Computed values

1. BaCdBi<sub>2</sub> (No. 139): r2SCAN+rVV10 average Bader volume of Ba 28.9 Å³, average Bader volume of Cd 23.7 Å³, average Bader volume of Bi 40.5 Å³
2. BaLa<sub>2</sub>MgRu (No. 123): r2SCAN average Bader volume of Ba 37.3 Å³, average Bader volume of La 32.9 Å³, average Bader volume of Mg 18.3 Å³, average Bader volume of Ru 46.9 Å³
3. V<sub>10</sub>Ge<sub>6</sub>C (No. 162): r2SCAN average Bader volume of V 10.5 Å³, average Bader volume of Ge 17.8 Å³, average Bader volume of C 11.1 Å³
4. Ta<sub>8</sub>W (No. 139): r2SCAN average Bader volume of Ta 17.5 Å³, average Bader volume of W 19.9 Å³
5. BiPt<sub>2</sub>O<sub>6</sub> (No. 162): r2SCAN average Bader volume of Bi 16.9 Å³, average Bader volume of Pt 12.3 Å³, average Bader volume of O 12.1 Å³
6. Sc<sub>3</sub>Ni<sub>8</sub>Rh (No. 160): r2SCAN average Bader volume of Sc 10.3 Å³, average Bader volume of Ni 13.4 Å³, average Bader volume of Rh 18.0 Å³
7. Sc<sub>3</sub>WFe<sub>8</sub> (No. 160): r2SCAN average Bader volume of Sc 10.6 Å³, average Bader volume of W 19.9 Å³, average Bader volume of Fe 14.6 Å³
8. AgBi2O3F (P21/m): r2SCAN+rVV10 average Bader volume of Ag 20.5 Å³, average Bader volume of Bi 18.6 Å³, average Bader volume of O 13.8 Å³, average Bader volume of F 13.1 Å³
9. YCu2Se3 (C2/m): r2SCAN average Bader volume of Y 15.2 Å³, average Bader volume of Cu 14.3 Å³, average Bader volume of Se 31.4 Å³
10. Nd<sub>8</sub>CoGa<sub>3</sub> (No. 186): r2SCAN average Bader volume of Nd 25.0 Å³, average Bader volume of Co 28.1 Å³, average Bader volume of Ga 34.7 Å³
11. Tb3CuSnSe7 (P6_3, hexagonal): r2SCAN average Bader volume of Tb 17.3 Å³, average Bader volume of Cu 15.0 Å³, average Bader volume of Sn 18.6 Å³, average Bader volume of Se 29.7 Å³
12. LiTlHg<sub>2</sub>Br<sub>6</sub> (No. 15): r2SCAN+rVV10 average Bader volume of Li 4.0 Å³, average Bader volume of Tl 30.7 Å³, average Bader volume of Hg 26.3 Å³, average Bader volume of Br 39.4 Å³
13. CaN<sub>2</sub>Cl<sub>2</sub> (No. 12): r2SCAN+rVV10 average Bader volume of Ca 13.2 Å³, average Bader volume of N 19.4 Å³, average Bader volume of Cl 34.6 Å³
14. HfPt7 (I4/mmm): r2SCAN average Bader volume of Hf 11.0 Å³, average Bader volume of Pt 16.4 Å³
15. Sm<sub>3</sub>(BO<sub>3</sub>)S<sub>3</sub> (No. 2): r2SCAN average Bader volume of Sm 16.5 Å³, average Bader volume of B 1.5 Å³, average Bader volume of O 13.9 Å³, average Bader volume of S 27.1 Å³
16. HfZrMnRh (No. 216): r2SCAN average Bader volume of Hf 13.9 Å³, average Bader volume of Zr 13.4 Å³, average Bader volume of Mn 16.8 Å³, average Bader volume of Rh 22.3 Å³
17. TiCoIr<sub>2</sub> (No. 123): r2SCAN average Bader volume of Ti 8.4 Å³, average Bader volume of Co 10.7 Å³, average Bader volume of Ir 17.5 Å³
18. Ca2RhZn3 (P63/mmc): r2SCAN average Bader volume of Ca 13.9 Å³, average Bader volume of Rh 25.5 Å³, average Bader volume of Zn 19.5 Å³
19. CaMg14Ti (P-6m2): r2SCAN average Bader volume of Ca 16.1 Å³, average Bader volume of Mg 20.6 Å³, average Bader volume of Ti 58.9 Å³
20. NdRh2B2C (I4/mmm, tetragonal): r2SCAN average Bader volume of Nd 17.2 Å³, average Bader volume of Rh 16.4 Å³, average Bader volume of B 5.6 Å³, average Bader volume of C 14.7 Å³
21. C<sub>26</sub>H<sub>30</sub>N<sub>12</sub>O<sub>8</sub> (No. 2): r2SCAN+rVV10 average Bader volume of C 8.0 Å³, average Bader volume of H 4.9 Å³, average Bader volume of O 17.0 Å³, average Bader volume of N 15.2 Å³
22. TlBaTaS4 (P21/m): r2SCAN+rVV10 average Bader volume of Tl 31.7 Å³, average Bader volume of Ba 27.0 Å³, average Bader volume of Ta 14.2 Å³, average Bader volume of S 33.5 Å³
23. Y<sub>6</sub>In<sub>2</sub>BO (No. 225): r2SCAN average Bader volume of Y 18.1 Å³, average Bader volume of In 46.3 Å³, average Bader volume of B 22.4 Å³, average Bader volume of O 13.9 Å³
24. Rb3PuO4 (P2/c): r2SCAN+U average Bader volume of Rb 25.8 Å³, average Bader volume of Pu 15.6 Å³, average Bader volume of O 16.6 Å³
25. Al<sub>4</sub>SnS<sub>7</sub> (No. 7): r2SCAN average Bader volume of Al 5.2 Å³, average Bader volume of Sn 30.1 Å³, average Bader volume of S 32.7 Å³
26. Rh<sub>4</sub>InGa<sub>3</sub> (No. 139): r2SCAN average Bader volume of Rh 16.7 Å³, average Bader volume of In 13.8 Å³, average Bader volume of Ga 11.3 Å³
27. GdCr<sub>4</sub>Al<sub>8</sub> (No. 139): r2SCAN average Bader volume of Gd 18.2 Å³, average Bader volume of Cr 16.7 Å³, average Bader volume of Al 15.9 Å³
28. La8FeSn2 (C2/m): r2SCAN average Bader volume of La 29.3 Å³, average Bader volume of Fe 26.2 Å³, average Bader volume of Sn 41.5 Å³
29. BaRu<sub>2</sub>Ga<sub>9</sub> (No. 191): r2SCAN average Bader volume of Ba 27.2 Å³, average Bader volume of Ru 18.6 Å³, average Bader volume of Ga 18.1 Å³
30. Sc<sub>4</sub>TiPt<sub>5</sub> (No. 123): r2SCAN average Bader volume of Sc 10.1 Å³, average Bader volume of Ti 9.4 Å³, average Bader volume of Pt 24.7 Å³
31. PuHBr<sub>4</sub> (No. 2): r2SCAN+rVV10 average Bader volume of Pu 21.5 Å³, average Bader volume of H 3.9 Å³, average Bader volume of Br 39.0 Å³
32. AgAsO<sub>3</sub> (No. 148): r2SCAN average Bader volume of Ag 17.6 Å³, average Bader volume of As 6.0 Å³, average Bader volume of O 12.0 Å³